Calculated properties

the reaction H2O* + F* → HF* + OH* on Mo(110) by rev-vdW-DF2 → O-H bond length in the transition state (breaking bond) 3.01 Å, hydrogen-fluorine distance in the activated complex (bond being formed) 0.96 Å, ν<sub>imag</sub> of the transition state (magnitude, slab frozen) 161 cm^-1, net adsorbate charge at the transition state from Bader analysis -0.70 e, ΔE<sub>ZPE</sub>‡ for the forward reaction -0.07 eV